With r2SCAN meta-GGA, we obtain for the Zr5Ru4Ni(110) surface in P4/mmm (4.5 Å thick film) (remark: doubtful) a DOS within ~0.2 eV of E_F of 0.621 states/eV per atom.
Calculations on a 2D sheet of CeH2P2O6 in P-3m1 (layer number N = 1) with rVV10 yield an E_vac − E_VBM of 6.74 eV.